With GGA-PBEsol, we obtain for randomly distributed Hf_Ir substitutional defects in Ir in Fm-3m (2.9 for every 100 atomic sites of the perfect crystal) a closest Hf···Hf contact of 2.90 Å, a minimum interatomic distance r$_{min}$ for Hf-Ir pairs of 2.65 Å and a closest Ir···Ir contact of 2.64 Å.